Calculated properties

DFT-PBEsol predicts that the (100) tetragonal Zr3Se2 surface (I4/mmm) (7.3 Å thick film) has a surface energy per unit area of 1.7 J/m^2.
PBEsol+DMFT gives the (100) surface of La2Cr2CSi2 (I4/mmm) (6.0 Å film) a maximum PM-phase persistent d-shell moment of 1.899 μB and a largest equal-time local magnetic moment of any d shell of 2.646 μB.
DFT-r2SCAN gives the (11-20) surface of Zr6AlN (R-3) (8.4 Å film) a density of states within about 0.2 eV of the Fermi energy of 1.036 states/eV per atom.
DFT-PBEsol gives a (010) film of IrCo (approximately 8 Å in thickness, {0001}-oriented with respect to the parent hexagonal axes) a density of states within about 0.2 eV of the Fermi energy of 1.403 states/eV per atom, a spin polarization around the Fermi energy of -11.86 % and a maximum site-projected spin moment of 1.487 μB.